First-principles data

According to optB88-vdW on rev-vdW-DF2 geometries, an ordered monolayer of the phosphonic acid C11H25O4P (R-PO(OH)2 → RPO3H* + H*, R = 11-hydroxyundecyl, H* on a surface anion) on bare monoclinic ZrO2(-111) (2.25 molecules per nm², 1 per cell) (remark: this kind of calculation missed its lab check; such changes were mostly too negative; protons moved, so the layer isn't quite the equation's product) has a surface-dipole contribution to the work function change on coating (vacuum-level step, no band bending) of -0.39 eV.